Simulation summary

Q: What does r2SCAN ΔSCF on r2SCAN+rVV10 geometries give for a C atom (bonded to 3 F and C; C-F 1.33 to 1.36 Å, C-C 1.51 Å) of intact adsorbed hexafluoroacetylacetone (enol) on clean monoclinic HfO2(001) slab (coverage 0.95 per nm²) (remark: its lab check passed, but had no case like this; the surface is metastable, as it has a lower form; at best metastable, as a reacted form is lower; a bond of the surface opens)?
A: The core-level C 1s binding energy (from the vacuum level of the adsorbate-free surface, calibrated to one measured line) is 297.97 eV.